Computed values

## rhombohedral IrTe₂Br in R3m, no. 160
r2SCAN+rVV10 results
principal EFG component Vzz at the Br site: 64.5 ×10²¹ V/m²
quadrupole asymmetry parameter for bromine: 0.00
Br quadrupolar coupling constant CQ (absolute value): 482 MHz
highest nuclear quadrupole resonance frequency of bromine: 241 MHz

## orthorhombic SrZnGa in Imm2, no. 44
r2SCAN results
principal EFG component Vzz at the Zn site: 7.52 ×10²¹ V/m²
quadrupole asymmetry parameter for zinc: 0.23
Zn quadrupolar coupling constant CQ (absolute value): 22.2 MHz
highest nuclear quadrupole resonance frequency of zinc: 6.59 MHz
principal EFG component Vzz at the Ga site: 4.80 ×10²¹ V/m²
quadrupole asymmetry parameter for gallium: 0.03

## orthorhombic Pt₂MnSi in Cmcm, no. 63
r2SCAN results
principal EFG component Vzz at the Mn site: 2.41 ×10²¹ V/m²
quadrupole asymmetry parameter for manganese: 0.35
Mn quadrupolar coupling constant CQ (absolute value): 19.2 MHz
highest nuclear quadrupole resonance frequency of manganese: 5.64 MHz
principal EFG component Vzz at the Si site: -2.82 ×10²¹ V/m²
quadrupole asymmetry parameter for silicon: 0.30

## Ti4Ru5In in P4/mmm
r2SCAN results
principal EFG component Vzz at the In site: -3.27 ×10²¹ V/m²
quadrupole asymmetry parameter for indium: 0.00
In quadrupolar coupling constant CQ (absolute value): 60.9 MHz
highest nuclear quadrupole resonance frequency of indium: 10.2 MHz

## orthorhombic La₂Cu₂Al in Immm, no. 71
r2SCAN results
principal EFG component Vzz at the La site: 6.85 ×10²¹ V/m²
quadrupole asymmetry parameter for lanthanum: 0.11
La quadrupolar coupling constant CQ (absolute value): 34.1 MHz
highest nuclear quadrupole resonance frequency of lanthanum: 7.30 MHz
principal EFG component Vzz at the Cu site: 4.67 ×10²¹ V/m²
quadrupole asymmetry parameter for copper: 0.08

## norsethite BaMg(CO₃)₂ in R3̄m, no. 166
r2SCAN results
principal EFG component Vzz at the Ba site: 7.33 ×10²¹ V/m²
quadrupole asymmetry parameter for barium: 0.00
Ba quadrupolar coupling constant CQ (absolute value): 41.8 MHz
highest nuclear quadrupole resonance frequency of barium: 20.9 MHz
principal EFG component Vzz at the Mg site: 0.147 ×10²¹ V/m²
quadrupole asymmetry parameter for magnesium: 0.00

## Cr3Fe3SiAs2 in P-62m
r2SCAN results
principal EFG component Vzz at the Cr site: -2.77 ×10²¹ V/m²
quadrupole asymmetry parameter for chromium: 0.61
Cr quadrupolar coupling constant CQ (absolute value): 10.0 MHz
highest nuclear quadrupole resonance frequency of chromium: 5.31 MHz
principal EFG component Vzz at the Fe site: -3.36 ×10²¹ V/m²
quadrupole asymmetry parameter for iron: 0.08

## rhombohedral MnZn₆ in R3̄m, no. 166
r2SCAN results
principal EFG component Vzz at the Mn site: -1.80 ×10²¹ V/m²
quadrupole asymmetry parameter for manganese: 0.00
Mn quadrupolar coupling constant CQ (absolute value): 14.4 MHz
highest nuclear quadrupole resonance frequency of manganese: 4.32 MHz

## orthorhombic Ba₂FeS₃ in Pnma, no. 62
r2SCAN+rVV10 results
principal EFG component Vzz at the Fe site: -13.4 ×10²¹ V/m²
quadrupole asymmetry parameter for iron: 0.18

## SrCa3Mg4Si8O24 in P2
r2SCAN results
principal EFG component Vzz at the Sr site: 9.52 ×10²¹ V/m²
quadrupole asymmetry parameter for strontium: 0.37
Sr quadrupolar coupling constant CQ (absolute value): 70.2 MHz
highest nuclear quadrupole resonance frequency of strontium: 11.6 MHz

## hexagonal Ni₂AlSi in P6₃/mmc, no. 194
r2SCAN results
principal EFG component Vzz at the Ni site: -2.99 ×10²¹ V/m²
quadrupole asymmetry parameter for nickel: 0.00
Ni quadrupolar coupling constant CQ (absolute value): 11.7 MHz
highest nuclear quadrupole resonance frequency of nickel: 5.86 MHz
principal EFG component Vzz at the Al site: -0.50 ×10²¹ V/m²
quadrupole asymmetry parameter for aluminum: 0.00

## BaCeAg2Cl8 in P-1
r2SCAN+rVV10 results
principal EFG component Vzz at the Ag site: -2.74 ×10²¹ V/m²
quadrupole asymmetry parameter for silver: 0.43
principal EFG component Vzz at the Ba site: 4.46 ×10²¹ V/m²
quadrupole asymmetry parameter for barium: 0.94
Ba quadrupolar coupling constant CQ (absolute value): 25.4 MHz
highest nuclear quadrupole resonance frequency of barium: 14.5 MHz

## tetragonal La₂Pt₃InAl₄ in P4̄m2, no. 115
r2SCAN results
principal EFG component Vzz at the La site: 7.53 ×10²¹ V/m²
quadrupole asymmetry parameter for lanthanum: 0.36
La quadrupolar coupling constant CQ (absolute value): 37.5 MHz
highest nuclear quadrupole resonance frequency of lanthanum: 7.93 MHz
principal EFG component Vzz at the In site: -12.5 ×10²¹ V/m²
quadrupole asymmetry parameter for indium: 0.00

## monoclinic CaCu₃Si₂ in C2/m, no. 12
r2SCAN results
principal EFG component Vzz at the Ca site: -0.26 ×10²¹ V/m²
quadrupole asymmetry parameter for calcium: 0.15
Ca quadrupolar coupling constant CQ (absolute value): 0.260 MHz
highest nuclear quadrupole resonance frequency of calcium: 0.056 MHz

## cubic ZnCo₂O₄ in Fd3̄m, no. 227
r2SCAN+U results
principal EFG component Vzz at the Zn site: 0.00 ×10²¹ V/m²
principal EFG component Vzz at the Co site: -0.29 ×10²¹ V/m²
quadrupole asymmetry parameter for cobalt: 0.00
Co quadrupolar coupling constant CQ (absolute value): 2.97 MHz
highest nuclear quadrupole resonance frequency of cobalt: 0.636 MHz
principal EFG component Vzz at the O site: 0.183 ×10²¹ V/m²

## MgFe2Rh3 in P4/mmm
r2SCAN results
principal EFG component Vzz at the Mg site: -0.02 ×10²¹ V/m²
principal EFG component Vzz at the Fe site: 0.67 ×10²¹ V/m²
quadrupole asymmetry parameter for iron: 0.00

## trigonal Cs₃BaMg₂F₉ in P3̄m1, no. 164
r2SCAN results
principal EFG component Vzz at the Ba site: -8.70 ×10²¹ V/m²
quadrupole asymmetry parameter for barium: 0.00
Ba quadrupolar coupling constant CQ (absolute value): 49.6 MHz
highest nuclear quadrupole resonance frequency of barium: 24.8 MHz
principal EFG component Vzz at the Mg site: 0.179 ×10²¹ V/m²
quadrupole asymmetry parameter for magnesium: 0.00

## triclinic NiMn₃Cr₂(PO₄)₆ in P1, no. 1
r2SCAN+U results
principal EFG component Vzz at the Ni site: 0.97 ×10²¹ V/m²
quadrupole asymmetry parameter for nickel: 0.56
Ni quadrupolar coupling constant CQ (absolute value): 3.79 MHz
highest nuclear quadrupole resonance frequency of nickel: 1.99 MHz

## tetragonal ZnGa₂Sn₂ in P4/mbm, no. 127
r2SCAN results
principal EFG component Vzz at the Zn site: 7.43 ×10²¹ V/m²
quadrupole asymmetry parameter for zinc: 0.00
Zn quadrupolar coupling constant CQ (absolute value): 21.9 MHz
highest nuclear quadrupole resonance frequency of zinc: 6.57 MHz
principal EFG component Vzz at the Ga site: -3.11 ×10²¹ V/m²
quadrupole asymmetry parameter for gallium: 0.72

## tetragonal ScRu₂In in P4/mmm, no. 123
r2SCAN results
principal EFG component Vzz at the Sc site: 0.19 ×10²¹ V/m²
quadrupole asymmetry parameter for scandium: 0.00
Sc quadrupolar coupling constant CQ (absolute value): 0.992 MHz
highest nuclear quadrupole resonance frequency of scandium: 0.213 MHz
principal EFG component Vzz at the Ru site: -2.68 ×10²¹ V/m²
quadrupole asymmetry parameter for ruthenium: 0.27

## tetragonal Sr₅Ag₄In in P4/mmm, no. 123
r2SCAN results
principal EFG component Vzz at the In site: -11.6 ×10²¹ V/m²
quadrupole asymmetry parameter for indium: 0.00
In quadrupolar coupling constant CQ (absolute value): 217 MHz
highest nuclear quadrupole resonance frequency of indium: 36.2 MHz

## monoclinic C₅H₁₈Cl₃N₅O₃RuS in P2₁, no. 4
r2SCAN+rVV10 results
principal EFG component Vzz at the Ru site: -9.45 ×10²¹ V/m²
quadrupole asymmetry parameter for ruthenium: 0.90
Ru quadrupolar coupling constant CQ (absolute value): 105 MHz
highest nuclear quadrupole resonance frequency of ruthenium: 28.3 MHz
principal EFG component Vzz at the S site: -9.91 ×10²¹ V/m²
quadrupole asymmetry parameter for sulfur: 0.07

## tetragonal Ca₅In in P4/mmm, no. 123
r2SCAN results
principal EFG component Vzz at the In site: -4.78 ×10²¹ V/m²
quadrupole asymmetry parameter for indium: 0.00
In quadrupolar coupling constant CQ (absolute value): 89.2 MHz
highest nuclear quadrupole resonance frequency of indium: 14.9 MHz

## orthorhombic ScMg₅Ga₆ in Immm, no. 71
r2SCAN results
principal EFG component Vzz at the Sc site: -0.32 ×10²¹ V/m²
quadrupole asymmetry parameter for scandium: 0.43
Sc quadrupolar coupling constant CQ (absolute value): 1.72 MHz
highest nuclear quadrupole resonance frequency of scandium: 0.361 MHz